At the DFT-r2SCAN level, Fr2TlF5 (space group P4/mmm, No. 123) shows a V/N of 25.6 Å³/atom.

At the DFT-r2SCAN level, Mn2InCr3Se8 (space group R-3m) shows a formation energy per atom of -0.85 eV atom⁻¹.

At the r²SCAN+U+rVV10 level, Rb4MnSbCl12 (space group P4/mmm) shows a density ρ of 3.18 g/cm^3.

According to DFT-r2SCAN, Rb2GaTe3O12 (space group R-3m, No. 166) has an average QTAIM atomic volume of Rb of 27.1 Å^3, an average QTAIM atomic volume of Ga of 6.8 Å^3, an average QTAIM atomic volume of Te of 8.4 Å^3 and an average QTAIM atomic volume of O of 14.3 Å^3.

At the DFT-r2SCAN level, Y12Fe6In (space group Im-3, No. 204) (remark: metallic, and in good metals electrons carry most of the heat) shows a bulk-to-shear modulus ratio of 1.88, a longitudinal acoustic velocity of 4.17 km/s, a shear-wave speed cs of 2.33 km/s, an average elastic wave velocity vm of 2.59 km/s, a TD of 264 K and a minimum phonon thermal conductivity of 0.57 W m-1 K-1.

According to r²SCAN+rVV10, BeBrCl (space group Ima2) has an average QTAIM atomic volume of Be of 1.9 Å^3, an average QTAIM atomic volume of Br of 38.2 Å^3 and an average QTAIM atomic volume of Cl of 32.4 Å^3.

According to r²SCAN+rVV10, Tl2CaPbBr6 (space group P21/c, No. 14) has a Br 4p orbital occupancy per atom of 5.5 and a Br 4p-band center vs. VBM (occupied states) of -1.54 eV.

According to DFT-r2SCAN, ZrTiFe (space group Imma, No. 74) has a shortest Ti–Fe bond length of 2.59 Å and a shortest Zr–Fe bond length of 2.93 Å.

At the DFT-r2SCAN level, Y2Pt3AgGa4 (space group P-4m2, No. 115) shows an average QTAIM atomic volume of Y of 16.0 Å^3, an average QTAIM atomic volume of Pt of 25.6 Å^3, an average QTAIM atomic volume of Ag of 19.4 Å^3 and an average QTAIM atomic volume of Ga of 14.6 Å^3.

At the DFT-r2SCAN level, SrY7 (space group Fm-3m, No. 225) shows a shortest Sr–Y bond length of 3.70 Å and a dNN(Y–Y) of 3.70 Å.

At the DFT-r2SCAN level, V4Fe5Ga (space group P4/mmm, No. 123) shows a V/N of 12.4 Å³/atom.

At the DFT-r2SCAN level, Ti4Mo3Zn (space group Pmmm, No. 47) shows a spectral width of the indefinite-permittivity range of 0.00 eV and an average interband ε₂ between 800 and 2500 nm of 54.

According to DFT-r2SCAN, Sc4TiN5 (space group I4/mmm, No. 139) has a CIE 1976 lightness of 58, a CIELAB a* (+ red, − green) of -6, a b* of -5 and a chroma in the CIE L*a*b* colour space of 8.

According to DFT-r2SCAN, YAgIn (space group P-62m, No. 189) has an average QTAIM atomic volume of Y of 16.9 Å^3, an average QTAIM atomic volume of Ag of 26.2 Å^3 and an average QTAIM atomic volume of In of 26.3 Å^3.

At the DFT-r2SCAN level, Pd6Sn2Se (space group P-62m, No. 189) shows a Se 4p orbital occupancy per atom of 4.3 and a barycentre of the filled part of the Se 4p band referenced to the Fermi energy of -5.28 eV.

According to DFT-r2SCAN, SrCaIr2N2 (space group P-4m2, No. 115) has a Drude plasma energy ħΩ_p of 5.69 eV, an RMS Fermi velocity of 9.16 ×10⁵ m/s, a bulk resistivity × electron mean free path of 14.0 ×10⁻¹⁶ Ω m², a lowest plasma frequency ωp of 1.46 eV, a maximum Drude plasma frequency of 6.89 eV and an electrical resistivity times electron mean free path (ρ·λ) for transport along the best axis of 9.63 ×10⁻¹⁶ Ω m².

At the DFT-r2SCAN level, Zr8N7 (space group C2/m, No. 12) shows a small-sphere absorption in water over the 400–700 nm range of 28 μm²/μm³ and a small-sphere absorption in water over the 700–1350 nm range of 3.2 μm²/μm³.

At the DFT-r2SCAN level, Zr2PtAl3 (space group P63/mmc) shows a density of states at the Fermi level with spin-orbit coupling of 0.56 per eV per atom and a cohesive energy with SOC of 5.41 eV atom⁻¹.

According to DFT-r2SCAN, LaIrGa6 (space group P4/mmm) has a spectral width of the indefinite-permittivity range of 0.00 eV and an average interband ε₂ between 800 and 2500 nm of 40.

At the DFT-r2SCAN level, Ir2CuGa2 (space group P4/mbm, No. 127) shows an electric field gradient (EFG) Vzz at copper nuclei of 0.84 ×10²¹ V/m², an EFG asymmetry parameter η at the Cu site of 0.00, a magnitude of e²qQ/h at the Cu site of 4.46 MHz, a highest Cu NQR frequency of 2.23 MHz, an electric field gradient (EFG) Vzz at gallium nuclei of -6.07 ×10²¹ V/m² and an EFG asymmetry parameter η at the Ga site of 0.75.

At the r²SCAN+U shifted to the HSE06 gap level, RbK2CrO4 (space group Fmm2, No. 42) shows a refractive index along the a axis at 589 nm of 1.73, a refractive index nb at 589 nm of 1.77 and a refractive index n in the crystallographic c direction at λ = 589 nm of 1.74.

According to r²SCAN+rVV10 shifted to the HSE06 gap, Rb3TiBr7 (space group Cm, No. 8) has a calculated absorption onset relative to the band gap of 0.02 eV, an optical absorption edge at 10 μm⁻¹ (direct transitions only) of 2.68 eV, a 589 nm absorption coefficient due to k-conserving transitions of 0.00 per μm and a maximum theoretical PV efficiency for a 0.5-micrometer-thick absorber (direct absorption only) of 10.2 %.

According to DFT-r2SCAN, La3O3(PO4) (space group C2/m) has an average QTAIM atomic volume of La of 19.5 Å^3, an average QTAIM atomic volume of P of 2.8 Å^3 and an average QTAIM atomic volume of O of 15.5 Å^3.

At the DFT-r2SCAN level, Ba2Au3In4Ge (space group P-4m2, No. 115) shows an ε2^inter(3 eV) of 11 and an ε2^inter(5 eV) of 5.9.

According to DFT-r2SCAN, Eu6TeO12 (space group R-3, No. 148) has a convex hull distance ΔE_hull of 0.0 meV atom⁻¹, an E_coh of 5.44 eV atom⁻¹, a density ρ of 7.48 g/cm^3 and a formation energy per atom including spin-orbit coupling of -2.859 eV atom⁻¹.

According to DFT-r2SCAN, GdCuZn2 (space group Cmcm, No. 63) has an avg. Bader charge (Gd) of 1.42 e, an avg. Bader charge (Cu) of -0.71 e and an avg. Bader charge (Zn) of -0.36 e.

At the DFT-r2SCAN level, CaRhCuSi2 (space group I-4m2) shows a wavelength of the dip in reflectivity of 430 nm and a reflectance at the dip of 33 %.

According to DFT-r2SCAN, Pt4AuSe8 (space group F-43m, No. 216) has a Re(ε) at 633 nm of 12 and an imaginary part of the dielectric function at 633 nm of 11.

At the DFT-r2SCAN level, Hf5NbFe4 (space group P4/mmm, No. 123) shows a shear modulus of 71.0 GPa, an elastic modulus of 183 GPa, a ν of 0.29, a density ρ of 12.2 g/cm^3, an inverse volume compressibility of 142 GPa and a universal elastic anisotropy index of 0.14.

According to r²SCAN+U, PbCuO2Cl (space group Cmcm, No. 63) has a Pb 6s orbital occupancy per atom of 1.9, a Pb 6s-band center vs. VBM (occupied states) of -5.69 eV, a Pb 6p orbital occupancy per atom of 0.9, a Pb 6p-band center vs. VBM (occupied states) of -3.01 eV, a Cu 3d orbital occupancy per atom of 9.0 and a Cu 3d-band center vs. VBM (occupied states) of -4.37 eV.

At the DFT-r2SCAN level, NbWIr6 (space group P-6m2, No. 187) shows an average interband ε₂ between 800 and 2500 nm of 29.

According to r²SCAN+rVV10, RaLaCl4 (space group C2/c, No. 15) has an electric field gradient (EFG) Vzz at radium nuclei of 15.2 ×10²¹ V/m², an EFG asymmetry parameter η at the Ra site of 0.32, an electric field gradient (EFG) Vzz at lanthanum nuclei of -7.87 ×10²¹ V/m², an EFG asymmetry parameter η at the La site of 0.08, a magnitude of e²qQ/h at the La site of 39.2 MHz and a highest La NQR frequency of 8.40 MHz.